Simulation summary

DFT-HSE06 run on Ta2Cr3Co in R-3m, #166 finished: density of electronic states g(E) within roughly 0.4 eV on either side of the Fermi level = 0.462 states/eV per atom, DOS spin polarization near EF = 25.66 %, highest spin magnetic moment among all atomic sites = 1.914 Bohr magnetons
optB88-vdW run on Rb2Pt3S4 in Fmmm, #69 finished: mh* (harmonic average over directions) = 0.916 m_0
DFT-HSE06 run on MnVFeSi in F-43m, 1 + 1 superlattice (remark: not the ground state; doubtful) finished: net magnetic moment μ = 1.14 μ_B/atom
DFT-HSE06 run on Ag2CuNi in Cmmm, #65, m/n superlattice, m = 1, n = 1 (remark: doubtful: it includes the strain energy of another functional's geometry) finished: ΔEf = 0.19 eV/atom
r2SCAN+rVV10 run on ScZrN2 in P4/mmm, #123 finished: calculated band-gap energy = 0.00 eV
DFT-r2SCAN run on MnZnMo2O8 in P-1, #2, m/n superlattice, m = 2, n = 2 finished: mean atomic volume = 11.1 Å3/atom
HSEsol run on SrS3 in Aea2, #41 finished: calculated band-gap energy = 2.09 eV
SG4 run on Cs2PdSb2 in Cmcm, #63 finished: calculated band-gap energy = 0.81 eV
MEAM (force field) run on MnFeCo in Cmme, #67, m/n superlattice, m = 2, n = 2 finished: bulk modulus B0 = 177 GPa
DFT-r2SCAN run on TaPdPtNi in P4/mmm, 2 + 2 superlattice finished: reflectance R at λ = 589 nm = 55.22 %, n at 589 nm = 4.984, k at 589 nm = 2.952, n at 193 nm = 1.309, k at 193 nm = 2.295
DFT-HSE06 run on Pd3Al in Pm-3m, #221 finished: density of electronic states g(E) within roughly 0.4 eV on either side of the Fermi level = 0.537 states/eV per atom
DFT-HSE06 run on InAu2Sb in Amm2, #38 finished: calculated band-gap energy = 0.00 eV
DFT (LDA) run on Hf4Co2NiPd in Pmm2, 2 + 2 superlattice (remark: doubtful: it includes the strain energy of another functional's geometry) finished: ΔEf = -0.53 eV/atom
MS-PBEl run on AgSbTe in Pnma, #62 (remark: doubtful: it includes the strain energy of another functional's geometry) finished: ΔEf = -0.05 eV/atom
DFT-r2SCAN run on MoWIrPt5 in Cm, #8, m/n superlattice, m = 2, n = 2 finished: ΔEf = -0.23 eV/atom
DFT-HSE06 run on L12 Pt3Sn in Pm-3m finished: calculated band-gap energy = 0.00 eV
optB86b-vdW run on TiGaRuIr in F-43m, #216, m/n superlattice, m = 1, n = 1 (remark: doubtful: it includes the strain energy of another functional's geometry) finished: ΔEf = -0.79 eV/atom
DFT-PBEsol run on Ba2Ca2Mg3Cd in Cmm2, 2 + 2 superlattice finished: density of electronic states g(E) within roughly 0.4 eV on either side of the Fermi level = 0.878 states/eV per atom
DFT-r2SCAN run on Ag4PtAu in P-3m1, #164, m/n superlattice, m = 2, n = 2 finished: density of electronic states g(E) within roughly 0.4 eV on either side of the Fermi level = 0.299 states/eV per atom
PET-MAD-S 1.6 (machine-learned potential) run on ZrTiS2 in Pmmn, 2 + 2 superlattice finished: mean atomic volume = 16.5 Å3/atom
optPBE-vdW run on ordered Os4Al0.5Ga0.5 in P4/m, #83, m/n superlattice, m = 1, n = 1 finished: mean atomic volume = 14.5 Å3/atom
DFT-PBEsol run on FeCo2Pt2Pd3 in I4mm, #107, m/n superlattice, m = 1, n = 1 finished: calculated band-gap energy = 0.00 eV
DFT-HSE06 run on InAlNSb in P-4m2, #115 finished: calculated band-gap energy = 0.00 eV
DFT-r2SCAN run on Pd3Ag2Sb in Cmmm, #65 finished: density of electronic states g(E) within roughly 0.4 eV on either side of the Fermi level = 0.385 states/eV per atom